Calculated properties

pre-reaction complex of the gas-phase reaction Si(CH3)3(OCH3) + HOSiH2OSiH2OH → Si(CH3)3(OSiH2OSiH2OH) + CH3OH, singlet; second reactant: a molecular model of a pair of neighbouring silanols; surface modeled: silica
functional: PW6B95-D3(BJ)//ωB97X-D3(BJ)
remark: not checked against measurements
enthalpy minus the summed enthalpies of the isolated reactants, all at 298 K: -44.9 kJ mol⁻¹

initial complex of TiF4 with Al(C2H5)3 on the gas-phase ligand-exchange pathway to Ti(C2H5)F3 + Al(C2H5)2F, singlet spin state
functional: r2SCAN-D4//ωB97X-D3(BJ)
remark: not checked against measurements
enthalpy minus the summed enthalpies of the isolated reactants, all at 298 K: -27.6 kJ mol⁻¹

intermediate of the gas-phase ligand exchange Ru(C2H5)Cp(CO)2 + AlCl3 → Ru(C2H5)Cl(CO)2 + AlCpCl2, in the singlet state, with the new bonds and those yet to be cleaved
functional: PBE0-D3(BJ)//ωB97X-D3(BJ)
remark: not checked against measurements
enthalpy minus the summed enthalpies of the isolated reactants, all at 298 K: -26.4 kJ mol⁻¹

the reactant complex of the gas-phase insertion HfI4 + SiCl2 → Hf(SiCl2I)I3, singlet
functional: r2SCAN-D4//ωB97X-D3(BJ)
remark: not checked against measurements
enthalpy minus the summed enthalpies of the isolated reactants, all at 298 K: -37.8 kJ mol⁻¹

the reactant complex of the gas-phase ligand exchange MoOCl3 + SiH2I2 → MoOCl2I + SiH2ClI, doublet
functional: PW6B95-D3(BJ)//ωB97X-D3(BJ)
remark: not checked against measurements
enthalpy minus the summed enthalpies of the isolated reactants, all at 298 K: -37.7 kJ mol⁻¹

entrance-channel complex of the gas-phase ZnCl2 + CH3OH → Zn(CH3O)Cl + HCl protolysis, singlet spin state
functional: r2SCAN-D4//ωB97X-D3(BJ)
remark: not checked against measurements
enthalpy minus the summed enthalpies of the isolated reactants, all at 298 K: -74.4 kJ mol⁻¹

prereaction complex for gas-phase formation of RhH(CH3)Cl(PF3) from RhCl(PF3) and CH4 by oxidative addition (OA), spin multiplicity 3
functional: PBE0-D3(BJ)//ωB97X-D3(BJ)
remark: not checked against measurements; a structure keeps a stray imaginary mode
enthalpy minus the summed enthalpies of the isolated reactants, all at 298 K: -11.9 kJ mol⁻¹

intermediate of the gas-phase ligand exchange Cu(Me-amd) + Al(CH3)3 → Cu(CH3) + Al(Me-amd)(CH3)2, singlet, with both the old and the new bonds; Me-amd: N,N'-dimethylacetamidinate
functional: PW6B95-D3(BJ)//ωB97X-D3(BJ)
remark: not checked against measurements
enthalpy minus the summed enthalpies of the isolated reactants, all at 298 K: -244.1 kJ mol⁻¹

reactant complex of the gas-phase ligand exchange Si(CH3)3(N(CH3)2) + Al(CH3)3 → Si(CH3)4 + Al(N(CH3)2)(CH3)2, singlet spin state
functional: ωB97M-V//ωB97X-D3(BJ)
remark: not checked against measurements
enthalpy minus the summed enthalpies of the isolated reactants, all at 298 K: -102.3 kJ mol⁻¹

reactant complex of the gas-phase silylation Cu(iPr-amd) + SiH4 → Cu(SiH3) + HiPr-amd, singlet; HiPr-amd: N,N'-diisopropylacetamidine, iPr-amd: N,N'-diisopropylacetamidinate
functional: PBE0-D3(BJ)//ωB97X-D3(BJ)
remark: not checked against measurements
enthalpy minus the summed enthalpies of the isolated reactants, all at 298 K: -101.4 kJ mol⁻¹

intermediate in the gas-phase ligand metathesis BCl3 + AlH3 → BHCl2 + AlH2Cl, in the singlet state, with the new bonds and those yet to be cleaved
functional: ωB97M-V//ωB97X-D3(BJ)
remark: not checked against measurements
enthalpy minus the summed enthalpies of the isolated reactants, all at 298 K: -97.6 kJ mol⁻¹

an intermediate of the gas-phase ligand exchange NbBr5 + AlH3 → NbHBr4 + AlH2Br, singlet, with both the old and the new bonds
functional: ωB97M-V//ωB97X-D3(BJ)
remark: not checked against measurements
enthalpy minus the summed enthalpies of the isolated reactants, all at 298 K: -132.9 kJ mol⁻¹

entrance-channel complex of the gas-phase WCl5 + HCOOH → W(HCOO)Cl4 + HCl protolysis, doublet spin state
functional: PW6B95-D3(BJ)//ωB97X-D3(BJ)
remark: not checked against measurements; strong spin-orbit coupling is left out
enthalpy minus the summed enthalpies of the isolated reactants, all at 298 K: -78.2 kJ mol⁻¹

product complex of the gas-phase ligand exchange Ta((CH3)3CN)(N(CH3)2)3 + Si2H6 → TaH((CH3)3CN)(N(CH3)2)2 + CH3N(CH3)SiH2SiH3, singlet spin state
functional: PW6B95-D3(BJ)//ωB97X-D3(BJ)
remark: not checked against measurements
enthalpy minus the summed enthalpies of the isolated reactants, all at 298 K: -7.2 kJ mol⁻¹

the reactant complex of the gas-phase oxidative addition Rh(C2H4)Cp + NH3 → RhH(C2H4)(NH2)Cp, singlet
functional: ωB97M-V//ωB97X-D3(BJ)
remark: not checked against measurements
enthalpy minus the summed enthalpies of the isolated reactants, all at 298 K: -107.9 kJ mol⁻¹

initial complex of MoF5 with Al(CH3)2Cl on the gas-phase ligand-exchange pathway to MoClF4 + Al(CH3)2F, doublet spin state
functional: r2SCAN-D4//ωB97X-D3(BJ) (ωB97X-V for some structures)
remark: not checked against measurements
enthalpy minus the summed enthalpies of the isolated reactants, all at 298 K: -117.6 kJ mol⁻¹